First-principles data

the Ir adatom on fcc Ir(111), ideal cut
functional: RPBE
remark: not checked against measurements
formation energy with respect to the bulk: 1.62 eV

peroxide O-O dimer (self-trapped holes, defect charge +2) in amorphous In-Zn-O (2:1 In:Zn), on atoms within a few Å of an O site at the top of the valence band, originally bonded to Zn at 1.90 Å, Zn at 2.06 Å, In at 2.19 Å, In at 2.34 Å, Fermi level at the conduction band minimum, against the perfect film
functional: r2SCAN
remark: a learned potential made the glass; not checked against measurements, and a related check on crystals missed; one site in one model
defect formation energy E^f[X^q] for q = +2: 1.73 eV

cyclo-C(CH$_{2}$CH$_{3}$)CH$_{2}$CHCHCHCH adsorption structure on Ru(10-15)
functional: rev-vdW-DF2
remark: this method missed its lab check
E$_{form}$ using CH$_{4}$ gas and H$_{2}$ gas as references: 4.68 eV

substitutional F at the O site in a-InGaZnO with In:Ga:Zn = 2:3:1, O site with d(O–Ga) = 1.83 Å and d(O–In) = 2.01, 2.33 Å in the defect-free cell, ε$_{F}$ at CBM, μ = ½E(F$_{2}$) and ½E(O$_{2}$)
functional: HSE06 (relaxed in HSE06)
remark: a learned potential made the glass; not checked against measurements; one site in one model
defect formation energy E^f[X^q] for q = +1: -0.57 eV